Computed values

compound & symmetry & theory & average interband contribution to Im(ε) in the 800–2500 nm range \\
\hline
yttrium magnesium platinum germanide Y$_{2}$MgPt$_{4}$Ge$_{3}$ & P$\bar{4}$m2, no. 115 & r²SCAN & 30 \\
intermetallic ZrCuAl$_{2}$ & R$\bar{3}$m, no. 166 & r²SCAN & 34 \\
Y$_{4}$SnAsTe$_{2}$ & P2/m, no. 10 & r2SCAN+rVV10 & 4.2 \\
intermetallic Ni$_{4}$IrPt$_{5}$ & P4/mmm, no. 123 & r²SCAN & 62 \\
Sr$_{2}$Pt$_{6}$SiAs & R$\bar{3}$m, no. 166 & r²SCAN & 27 \\
MgTiIrPt & I-4m2 & r²SCAN & 25 \\
intermetallic Y$_{2}$RhAuGa$_{4}$ & Amm2, no. 38 & r²SCAN & 27 \\
yttrium silver magnesium selenide Y$_{2}$Ag$_{3}$MgSe$_{6}$ & C2/m, no. 12 & r²SCAN & 4.0 \\
intermetallic MoCuAl$_{2}$ & Cmmm, no. 65 & r²SCAN & 24 \\
calcium nickel silicide CaNi$_{4}$Si$_{6}$ & I$\bar{4}$2m, no. 121 & r²SCAN & 33 \\
intermetallic La$_{2}$AgGa$_{3}$ & Fmmm, no. 69 & r²SCAN & 29 \\
intermetallic Sc$_{2}$RuZn$_{2}$ & I4/mmm, no. 139 & r²SCAN & 29 \\
intermetallic Sc$_{4}$RuRh$_{3}$ & I4/mmm, no. 139 & r²SCAN & 44 \\
intermetallic Mg$_{2}$Au$_{3}$Zn & P4/mmm, no. 123 & r²SCAN & 35 \\
Hf2ZrInN & P4/mmm & r²SCAN & 32 \\
intermetallic CrZnAl$_{2}$ & I$\bar{4}$m2, no. 119 & r²SCAN & 34 \\